Computed values

When K4CdP2 (R-3m) (temperature: 300) is calculated with Boltzmann equation in PET-MAD, on a structure that the potential relaxed and DFT didn't, the share of the lattice thermal conductivity that is tunnelling between modes at 300 K by the Boltzmann equation in a learned potential is 12 %, the share of the heat-carrying phonons' scattering that is by four-phonon collisions at 300 K by the Boltzmann equation in a learned potential is 12 % and the free path beyond which half of the heat is carried at 300 K by the Boltzmann equation in a learned potential is 15.9 nm.
We ran Boltzmann equation in PET-MAD, on a structure that the potential relaxed and DFT didn't on BeGa2O4 (R-3) (temperature: 300) and found that its share of the lattice thermal conductivity that is tunnelling between modes at 300 K by the Boltzmann equation in a learned potential is 4 %, its share of the heat-carrying phonons' scattering that is by four-phonon collisions at 300 K by the Boltzmann equation in a learned potential is 6 % and its free path beyond which half of the heat is carried at 300 K by the Boltzmann equation in a learned potential is 100.6 nm.
We ran Boltzmann equation in PET-OMat, on a structure that the potential relaxed and DFT didn't on cesium diuranate (Cs2U2O7) (C2/m) (temperature: 300) and found that its share of the lattice thermal conductivity that is tunnelling between modes at 300 K by the Boltzmann equation in a learned potential is 20 %, its share of the heat-carrying phonons' scattering that is by four-phonon collisions at 300 K by the Boltzmann equation in a learned potential is 17 % and its free path beyond which half of the heat is carried at 300 K by the Boltzmann equation in a learned potential is 2.7 nm.
When As2BaCa (P-62m) (temperature: 300) is calculated with Boltzmann equation in PET-MAD, on a structure that the potential relaxed and DFT didn't, the share of the lattice thermal conductivity that is tunnelling between modes at 300 K by the Boltzmann equation in a learned potential is 8 %, the share of the heat-carrying phonons' scattering that is by four-phonon collisions at 300 K by the Boltzmann equation in a learned potential is 6 % and the free path beyond which half of the heat is carried at 300 K by the Boltzmann equation in a learned potential is 27.7 nm.
We ran Boltzmann equation in PET-MAD, on a structure that the potential relaxed and DFT didn't on BaCd2As2 (P-3m1) (temperature: 300) and found that its share of the lattice thermal conductivity that is tunnelling between modes at 300 K by the Boltzmann equation in a learned potential is 3 %, its share of the heat-carrying phonons' scattering that is by four-phonon collisions at 300 K by the Boltzmann equation in a learned potential is 9 % and its free path beyond which half of the heat is carried at 300 K by the Boltzmann equation in a learned potential is 40.8 nm.
We ran Boltzmann equation in PET-MAD, on a structure that the potential relaxed and DFT didn't on Ac2O6SnZn (P21/c) (temperature: 300) and found that its share of the lattice thermal conductivity that is tunnelling between modes at 300 K by the Boltzmann equation in a learned potential is 24 %, its share of the heat-carrying phonons' scattering that is by four-phonon collisions at 300 K by the Boltzmann equation in a learned potential is 8 % and its free path beyond which half of the heat is carried at 300 K by the Boltzmann equation in a learned potential is 14.4 nm.
When LiRbTe (P4/nmm) (temperature: 300) is calculated with Boltzmann equation in PET-MAD, on a structure that the potential relaxed and DFT didn't, the share of the lattice thermal conductivity that is tunnelling between modes at 300 K by the Boltzmann equation in a learned potential is 4 %, the share of the heat-carrying phonons' scattering that is by four-phonon collisions at 300 K by the Boltzmann equation in a learned potential is 21 % and the free path beyond which half of the heat is carried at 300 K by the Boltzmann equation in a learned potential is 15.6 nm.
We ran Boltzmann equation in PET-OMAD, on a structure that the potential relaxed and DFT didn't on Ru3Sb2Zr2 (P-4m2) (temperature: 300) and found that its share of the lattice thermal conductivity that is tunnelling between modes at 300 K by the Boltzmann equation in a learned potential is 2 %, its share of the heat-carrying phonons' scattering that is by four-phonon collisions at 300 K by the Boltzmann equation in a learned potential is 5 % and its free path beyond which half of the heat is carried at 300 K by the Boltzmann equation in a learned potential is 19.1 nm.